DFT results

| crystal | space group | case | method | remark | lattice thermal conductivity at 300 K with defect scattering from the mass difference only [W m-1 K-1] | phonon thermal conductivity at 300 K with defect-induced force-constant changes but no mass difference [W m-1 K-1] |
|---|---|---|---|---|---|---|
| 3C-SiC | F-43m | Ge on C's site, neutral, 1e20 defects/cm³ | PBEsol (partly with r2SCAN force constants) + T-matrix and Boltzmann transport | the same calculation in r2SCAN missed its lab check; may not be converged in the phonon mesh | 221 | 308 |